Task: estimate the r2SCAN+SOC result for BaCu4As2 (Cmmm) (+2.4% biaxial strain in the (100) plane, other dimensions held).
Answer: density of electronic states g(E) within roughly 0.2 eV on either side of the Fermi level 0.361 states/eV per atom

Q: What does DFT (LDA) give for Co3PdGeSi3 (No. 146)?
A: The density of electronic states g(E) within roughly 0.2 eV on either side of the Fermi level is 0.439 states/eV per atom.

Q: What does DFT (LDA) give for trigonal Ge2Bi2Te5 (remark: without LO-TO splitting)?
A: The highest-frequency Γ mode without LO–TO splitting is 161 cm-1.

Q: What does PET-OMat-S (machine-learned potential) give for Ta2VFeCo2 (C2/m)?
A: The bulk modulus B_0 is 203 GPa.

Q: What does hybrid DFT (HSE06) give for CsFr3Br4Cl4 (No. 38)?
A: The computed electronic band gap is 3.76 eV.

Task: estimate the SevenNet-l3i5+D3(BJ) (machine-learned potential) result for BiSbOS2 (No. 129) (biaxially strained by +1.5% in the (001) plane).
Answer: ΔE vs. the undeformed cell 4.869 meV/atom and ⟨σ_∥⟩ (tension positive) 2.507 GPa

Q: What does hybrid DFT (HSE06) give for ZnB2O4 (zinc metaborate) (No. 15) (remark: doubtful: two programs disagree under PBEsol)?
A: The cell parameter a is 9.249 Å.

Q: What does r2SCAN+SOC give for Li2BeBr4 (No. 121)?
A: The E_f is -1.59 eV atom⁻¹.